{"compound": "otherwise H-covered Si(110)", "system": "band of the bend of SiH bonded to three Si (mixed with the bend of H bonded to Ge and Si; 2 modes per cell) at the reacting site after the step GeH3* → GeH* + H2(g) (at two bonded surface atoms (Si-GeH3 and Si-H)), 1.3 nm² cell", "method": "GGA-PBEsol", "remark": "the product may have lower forms", "harmonic freq. (intensity-weighted avg.) [cm-1]": 580}
{"compound": "hydrogen-terminated diamond (111) surface with one H on each surface C", "system": "band of the C-H stretch of CH bonded to three C (5 modes per cell) at the reacting site before the step C-H* + MoO2Cl2 → C-MoO2Cl* + HCl, in-plane cell area of 0.9 nm²", "method": "r²SCAN+rVV10", "harmonic freq. (intensity-weighted avg.) [cm-1]": 2930, "fundamental frequency in the Morse oscillator model [cm-1]": 2794, "harmonic frequency ω of the deuterated analog (D for H) [cm-1]": 2154}
{"compound": "amorphous SiO2 with 4.1 OH/nm²", "system": "band of the bend of OH bonded to Si (mixed with the motion of the slab's own bonds; antisymmetric Si-O stretch of OH bonded to Si; the 2nd highest in wavenumber of 4 such; 2 modes per cell), in-plane cell area of 1.5 nm²", "method": "GGA-PBEsol", "remark": "such values missed their lab check in r2SCAN+rVV10; one small patch, and a learned potential made the glass", "harmonic freq. (intensity-weighted avg.) [cm-1]": 1050}
{"compound": "diamond-cubic germanium", "system": "nitrogen at a substitutional site, at the measured lattice, charge -1, C3v symmetry, local vibrational mode: the only one, 2-fold degenerate", "method": "r2SCAN meta-GGA", "remark": "may depend on the cell's size and k-points", "mode frequency (harmonic) [cm-1]": 560, "harmonic wavenumber after ¹⁴N → ¹⁵N isotopic substitution at the defect N atom [cm-1]": 543}